{"compound": "Mo(C6H6) on Mo(321) with 16.2 preadsorbed O atoms per nm²", "system": "supercell area of 1.11 nm²", "method": "RPBE//rev-vdW-DF2", "remark": "the same calculation in rev-vdW-DF2 missed its lab check on clean surfaces; an adsorbed state may be short-lived; an adsorbate's ring lies on the surface, and has nearly left its metal; it binds differently on the clean surface", "shift in adsorption energy vs. the clean surface (positive if weaker) [eV]": 0.15}
{"compound": "gas-phase dissociation GeMe3(NCO) → GeMe3 + NCO", "method": "CCSD(T)//ωB97X-D3(BJ)", "remark": "not checked against measurements", "0 K bond dissociation energy [eV]": 4.63}
{"compound": "sinoite (Si2N2O)", "system": "Si-site Sc, N↑ − N↓ equivalent to 2 μB at q = +1 and 1 μB at q = 0", "method": "HSE06", "remark": "from an extrapolated curve; such values missed their lab check", "Franck–Condon relaxation energy in charge state +1 after a vertical transition from charge state 0 [eV]": 0.79, "Huang–Rhys factor on the q = +1 potential energy surface, starting from the q = 0 structure": 12}
{"compound": "interstitial Nb in a-SiCN:H with 39 at.% H", "system": "net charge +2, mean of per-cell minimum-energy sites", "method": "r²SCAN", "remark": "the glass is a bond-switching model", "q_Bader(Nb) [e]": 1.81, "total magnetisation [μB]": 1}